surface reaction Rh(CH2CHCH2)3(ads) + O(ads) → Rh(CH2CHCH2)2(CH2CHCH)(ads) + OH(ads) on Rh(111) | r²SCAN+rVV10//rev-vdW-DF2 (remark: the same calculation in rev-vdW-DF2 missed its lab check; a lower path, on which other bonds change too, may exist; the barrier may be far too high, as the path may not begin at the reactant's lowest pose; the slab's lower magnetic state isn't used) | activation barrier from the separately adsorbed reactants 1.44 eV
surface step Ni(CH2CHCH2)2* + H* → Ni(CH2CHCH2)* + CH3CHCH2* on the Al/Ni-terminated NiAl(110) surface at a preadsorbed H coverage of 10.7 nm⁻², A = 0.94 nm² | r²SCAN+rVV10//rev-vdW-DF2 (remark: the same calculation in rev-vdW-DF2 missed its lab check on clean surfaces' barriers; the layer rearranges into a higher form than its reference, and a lower one may exist) | activation barrier from the separately adsorbed reactants 1.10 eV
the reaction IrCl(CO)3* + O* → IrCl(CO)2* + CO2* on Ir(111) precovered with 7.8 O per nm², 1.03 nm² cell | optB88-vdW//rev-vdW-DF2 (remark: the same calculation in rev-vdW-DF2 missed its lab check on clean surfaces' barriers; the barrier may be too high, as the path starts above the reactants' lowest state; the layer rearranges into a higher form than its reference, and a lower one may exist; the barrier may be too low, as DFT didn't follow the whole path; a lower path may have been missed; DFT didn't follow the whole path) | activation barrier from the separately adsorbed reactants 1.11 eV
reaction CuCl* + H* → Cu* + HCl* on Al/Cu-terminated η2-CuAl(001) (axes b < c < a) | r²SCAN+rVV10//rev-vdW-DF2 (remark: the same calculation in rev-vdW-DF2 missed its lab check; only an estimate, as no saddle converged; the top lies below the separated reactants or products) | activation barrier from the separately adsorbed reactants 1.98 eV
Langmuir–Hinshelwood step MoO2Br2* + Si* → MoO2Br* + SiBr* on the (321) surface of Mo precovered with 5.4 Si per nm², A = 1.11 nm² | rev-vdW-DF2 (remark: this method missed its lab check on clean surfaces' barriers; it may split as it lands) | activation barrier from the separately adsorbed reactants 0.70 eV
reaction Cu(hfac)(cod)* + H* → Cu(cod)* + Hhfac* on Al-terminated θ-CuAl2(001) precovered with 13.7 H per nm², 1.83 nm² cell, Hhfac: hexafluoroacetylacetone (enol), cod: 1,5-cyclooctadiene, hfac: hexafluoroacetylacetonate | r²SCAN+rVV10//rev-vdW-DF2 (remark: the same calculation in rev-vdW-DF2 missed its lab check on clean surfaces' barriers; the surface itself rearranges; the layer rearranges into a higher form than its reference, and a lower one may exist; an adsorbed state may be short-lived; it may split as it lands; may include a further rebuilding of the surface; only an estimate, as no saddle converged) | activation barrier from the separately adsorbed reactants 2.32 eV
Langmuir–Hinshelwood step SiH4* + I* → SiH3* + HI* on I-precovered (5.9 I per nm²), Si-terminated Mo3Si(110), A = 1.35 nm² | RPBE//rev-vdW-DF2 | activation barrier from the separately adsorbed reactants 1.73 eV
the reaction Pt(CH3)2(cod)* + H* → Pt(CH3)(cod)* + CH4* on Pt(111), cod: 1,5-cyclooctadiene | RPBE//rev-vdW-DF2 | activation barrier from the separately adsorbed reactants 0.77 eV
reaction Hf(N(CH3)2)4* + H* → Hf(N(CH3)2)3* + HN(CH3)2* on Si-terminated HfSi(210) (axes b < c < a) | r²SCAN+rVV10//rev-vdW-DF2 (remark: the same calculation in rev-vdW-DF2 missed its lab check; the saddle is only one stage's, and another may be higher; DFT didn't follow the whole path) | activation barrier from the separately adsorbed reactants 1.09 eV
reaction ZrCp2Cl2* + Al(N(CH3)2)2* → ZrCp2Cl* + Al(N(CH3)2)2Cl* on Al-terminated D023-ZrAl3(110) | r²SCAN+rVV10//rev-vdW-DF2 (remark: the same calculation in rev-vdW-DF2 missed its lab check) | activation barrier from the separately adsorbed reactants 0.60 eV
the reaction HfNBr2* + H* → HfNBr* + HBr* on Hf/N-terminated HfN(100) | rev-vdW-DF2 (remark: this method missed its lab check; freeing the products takes more than this barrier; a much lower path may exist; the path's real top is probably higher; only an estimate, as no saddle converged; a reactant or product has no intact minimum) | activation barrier from the separately adsorbed reactants 3.10 eV
the reaction Ti(N(CH3)2)2Cl2* + SiCl3* → Ti(N(CH3)2)2Cl* + SiCl4* on Si/Ti-terminated C54-TiSi2(131) (axes a < b < c) | r²SCAN+rVV10//rev-vdW-DF2 (remark: the same calculation in rev-vdW-DF2 missed its lab check; close to its periodic image, so may depend on the cell's size; only an estimate, as no saddle converged; further bonds break past the saddle; the top lies below the separated reactants or products) | activation barrier from the separately adsorbed reactants 1.48 eV